First-principles data

1. monoclinic zirconia (P21/c), (Hf_Zr–Ga_Zr) defect complex, charge 0, spin 1/2, about C1 symmetry, nucleus: Zr with 7 O at 2.05 to 2.29 Å, 2.29 Å from the atom with the most spin: PBEsol on HSE06 geometries (remark: a lower, rearranged state exists; the isotropic part lacks core polarization) axial hyperfine parameter b of ⁹¹Zr (defined by A∥ = a + 2b) 0.41 MHz
2. HZO (Pc), (N_O–Al_Hf) defect complex, polar orthorhombic phase, Hf and Zr in alternate (001) planes, charge +1, spin 1/2, on the O site with 2 Hf and 1 Zr at a mean 2.11 Å, about C1 symmetry, nucleus: Zr with 6 O at 2.03 to 2.22 Å and 1 N at 2.36 Å, 2.36 Å from the atom with the most spin: PBEsol on HSE06 geometries (remark: the isotropic part lacks core polarization) axial hyperfine parameter b of ⁹¹Zr (defined by A∥ = a + 2b) 0.36 MHz
3. ZrSiO4 (I41/amd), Y on Zr's site, charge 0, spin 1/2, about C1 symmetry, nucleus: Zr with 8 O at 2.06 to 2.31 Å, 2.13 Å from the atom with the most spin: HSE06 (remark: the defect's images may have set the spin's place; the isotropic part lacks core polarization) axial hyperfine parameter b of ⁹¹Zr (defined by A∥ = a + 2b) 0.54 MHz